Computed values

At the PBEsol level, AlNbN$_{2}$ (aluminum niobium nitride) (space group R$\bar{3}$m, rhombohedral) (remark: doubtful) shows a mean Fermi velocity of 4.762 10⁵ m/s. According to AM05, the (10$\bar{1}$0) facet of C14 Laves phase Cu$_{3}$Mg$_{2}$Si (8.6 Å film) has a density of states within about 0.2 eV of the Fermi level of 0.311 states/eV per atom.